DFT results

Compound  System  Functional  Remark  Result
the reaction CH3Cl* → CH3* + Cl* on Al-terminated Al3Ti(110)  -  optB88-vdW//rev-vdW-DF2  not checked against measurements  reaction energy with each species adsorbed separately -1.51 eV
surface reaction Ir(acac)2(ads) + O(ads) → Ir(CH₃C(O)CC(CH₃)O)(acac)(ads) + OH(ads) on Ir(111)  acac: acetylacetonate  rev-vdW-DF2  this method puts whole depositions too far uphill  reaction energy with each species adsorbed separately -0.54 eV
amorphous HfO₂ with 6.7 OH/nm²  reaction benzaldehyde → benzaldehyde* (bound by its C and its O), 1.19 nm² cell  ωB97M-V//r²SCAN+rVV10  not checked against measurements; one patch of a glass that a learned potential made  reaction energy to the adsorbed products, relative to the separated reactants -0.96 eV
reaction Al(CH3CH(CH2)CH3)2(N(CH3)2)* → Al(CH3CH(CH2)CH3)(N(CH3)2)* + CH3CH(CH2)CH3* on Al/Sc-terminated Al3Sc(111)  -  optB88-vdW//rev-vdW-DF2  this method puts whole depositions too far uphill  reaction energy with each species adsorbed separately -0.06 eV